DFT results

brookite TiO2 with 4 Ga for Ti and 2 O vacancies in 8 formula units, lowest arrangement found, stress-free by r2SCAN+rVV10 (remark: this method missed its lab check; the rutile cell is probably only metastable; these methods wrongly put other TiO2 phases below rutile; the brookite cell's phonons weren't tested) => total energy referenced to the rutile polymorph -121.1 meV per formula unit
*BH₂OH → *BHOH + *H over Ru(0001) by rev-vdW-DF2 (remark: this method missed its lab check) => activation barrier relative to the adsorbed reactant 0.05 eV, transition-state energy relative to the gas-phase reactant -2.07 eV
free-standing (100) film of 3 cation layers cut from body-centred tetragonal (P42/mnm) GaN, indices defined for lattice constants 5.5, 5.5, 3.2 Å, nothing adsorbed by r2SCAN+rVV10 (remark: not checked against measurements) => mean cation–N bond length for 3-coordinate N at the surface 1.85 Å, average net atomic charge (Bader) of surface nitrogen with 3 cation neighbors -1.57 e, mean cation–N bond length for 4-coordinate N at the surface 1.95 Å, average net atomic charge (Bader) of surface nitrogen with 4 cation neighbors -1.61 e
the gas-phase reaction FeCpI(CO)2 → FeCpI(CO) + CO by a collision-limit estimate on PBE0-D3(BJ) (remark: not checked against measurements; a ground state's spin is unsure) => common logarithm of an upper bound on the high-pressure-limit rate constant in s⁻¹ at 200 °C 6.8, common logarithm of an upper bound on the high-pressure-limit rate constant in s⁻¹ at 300 °C 8.9, common logarithm of an upper bound on the high-pressure-limit rate constant in s⁻¹ at 400 °C 10.4
gaseous GaHCl2, name: dichlorohydridogallium by ωB97M-V without VV10//ωB97X-D3(BJ) (remark: not checked against measurements) => static isotropic electronic polarizability α_iso 8.34 Å^3
single molybdenum atom on the (101̄0) face of cobalt by r2SCAN+rVV10 (remark: this method missed its lab check on metal adatoms; functionals disagree on its spin) => energy change on adsorbing an isolated atom on the surface (negative if bound) -3.614 eV
CH₃CHCHC/W(110) adsorption system by rev-vdW-DF2 => minimum adsorbate–surface C–W distance 2.10 Å, minimum adsorbate–surface H–W distance 2.03 Å, longest C-C bond length in the adsorbate 1.51 Å, r_max(C–H), adsorbate-internal bonds 1.16 Å
gas-phase reaction HfCp2(OtBu)2 → HfCp2(OH)(OtBu) + Me2C=CH2 by ωB97M-V//PBE0-D3(BJ) (remark: not checked against measurements) => enthalpy of activation, ΔH‡, at T = 298 K for one step 253.4 kJ mol⁻¹, ΔG^‡ for one step at 298 K, 1 bar 254 kJ mol⁻¹, ΔG^‡ for one step at 500 K, 1 bar 253 kJ mol⁻¹, ΔG^‡ for one step at 700 K, 1 bar 252 kJ mol⁻¹
gaseous InH2Et, name: ethyldihydridoindium by binary-encounter-Bethe (BEB) theory on Hartree-Fock orbitals with an ωB97M-V threshold (remark: not checked against measurements) => peak total electron-impact ionisation cross-section 10.6 Å², E(σ_max) for electron-impact ionization 72 eV
5-atom In nucleus on H-terminated Si(111) (1 H per top Si), putative global minimum, unreacted with the surface by PBEsol (remark: the same calculation in r2SCAN+rVV10 missed its lab check; a larger cell may hold a lower, longer shape; rests on an intact structure that is metastable against reacting with the surface) => energy released per atom when isolated adatoms aggregate into the cluster (positive if exothermic) 0.60 eV, dissociation energy for loss of one atom as an isolated adatom 0.95 eV, E_b = (E_slab + n E_atom − E_cluster/slab)/n 1.69 eV, E_frag (3 + 2 atoms, fragments adsorbed) 1.69 eV
aqueous cleavage of the Sb-O bond of Sb(OH)2-OSb(OH)2 (a cluster model of the native oxide of a III-V compound of Sb) by acid hydrolysis with H3O⁺, 3 extra explicit H2O, [etchant] = 1 M, associative pathway by r2SCAN-D4/SMD//B3LYP-D4 (remark: this method missed its lab check; no saddle was found, so a constrained structure stands in for it; in ωB97M-V/SMD it lies below a neighboring minimum, so is no barrier from that side; probably too high, as the hydronium must stay beside the bond) => G_rel of the 4th TS (Sb–O bond-breaking step, 25 °C, separated reactants as reference) 12.0 kJ mol⁻¹
monoclinic InGaZnO₄ in P2/m, substitutional hafnium impurity at the indium site neighboring a vacant gallium site, Ga and Zn ordered in rows, charge -1, spin 1/2, on the In site with 6 O at a mean 2.19 Å, about C1 symmetry, nucleus: Zn with 4 O at 1.95 to 2.00 Å, 1.96 Å from the atom with the most spin, the higher in isotropic coupling's size of 2 such by r2SCAN on HSE06 geometries (remark: the sign means little, as η is near 1) => zinc-67 nuclear quadrupole coupling constant (NQCC) 9.51 MHz
monoclinic HfO₂, nitrogen at an interstitial site neighboring nitrogen at an interstitial site, charge +1, spin 1/2, about C1 symmetry, nucleus: N with 1 N at 1.31 Å, 1 O at 1.38 Å and 3 Hf at 2.12 to 2.87 Å, part of the defect and with the most spin by PBEsol on HSE06 geometries (remark: this charge is never the stable one) => a_iso(¹⁴N) 54.3 MHz, ¹⁴N anisotropic hyperfine constant b (A∥ = a + 2b) 18.9 MHz, quadrupolar coupling constant C_Q for nitrogen-14 5.24 MHz, site spin magnetisation (Voronoi-cell integration) 0.330 electrons
dried a-SiO₂ with strained, exposed Si sites and 1.4 free OH/nm², reaction PH3 → PH2* + H* (opening one of the surface's Si-O bonds), slab cell with a surface area of 1.45 nm² by HSE06-D3(BJ)//r2SCAN+rVV10 (remark: r2SCAN+rVV10 missed its lab check on barriers; one patch of a glass that a learned potential made; the slab has a lower form) => activation energy E_a referenced to the adsorbed state 0.84 eV, transition-state energy referenced to the reactants at infinite separation 0.12 eV
hydrolytic cleavage of Si(CH₃)₃-OSiH₃ (model cluster for low-k SiOCH) at its Si–O bond with the aid of H₃PO₄ in aqueous medium, extra explicit H2O: 3, etchant: 1 mol/L, pathway: direct, no adduct by r2SCAN-D4/SMD//B3LYP-D4 (remark: this method missed its lab check; the change with temperature is unreliable) => log10 of the pseudo-first-order Eyring rate constant per bond in s⁻¹ at 80 °C and 1 mol/L etchant -3.8, log10 of the pseudo-first-order Eyring rate constant per bond in s⁻¹ at 160 °C and 1 mol/L etchant -2.5
Al(N(CH₃)₂)Cl₂ adsorbed on Al/Co-terminated CoAl(110) by detailed balance with unit sticking on RPBE//rev-vdW-DF2 (remark: the same calculation in rev-vdW-DF2 missed its lab check on binding energies; some starts fell apart, so it may be short-lived) => log10 k_des(200 °C) in s⁻¹ 9.0, log10 k_des(300 °C) in s⁻¹ 10.5, log10 k_des(400 °C) in s⁻¹ 11.6